Computed values

In2Ga3AlAs6 (P-4m2, #115) by r2SCAN meta-GGA => volume 24.6 Å³ per atom
ZrS2 (R-3m, #166), (0001) plane strained biaxially by +3% by HSE06+D3(BJ) => calculated smallest direct gap 2.233 eV
Ti2Nb (I4/mmm) by BEEF-vdW => resistivity times mean free path, ρλ (in the basal plane) 7.323 10⁻¹⁶ Ω m², resistivity times mean free path, ρλ (along c) 5.983 10⁻¹⁶ Ω m²
CaMgBiI (R-3m, #166) by HISS+SOC => calculated band gap 1.50 eV